* (11-20)-oriented trigonal C3 Ta2 Zr1 surface (space group P-3m1, trigonal), d_slab = 9.6 Å: LDA (remark: doubtful: it includes the strain energy of another functional's geometry) surface formation energy 3.7 J m-2
* Zr2AlN MAX phase, C incorporated on the N sublattice, 1 in every 8 substituted: WC density of states N(E) averaged over approximately EF ± 0.4 eV 0.375 states/eV per atom
* (100)-oriented orthorhombic Ga2 S2 Se1 surface (space group Imm2, orthorhombic), d_slab = 3.7 Å: PET-MAD-S 1.6 (machine-learned potential) surface formation energy 0.4 J m-2
* monoclinic ordered Hf0.5Ti0.5S2 (space group P2/m, monoclinic), two-dimensional crystal, N = 2 layers: PBEsol ionization potential (IP) 6.2 eV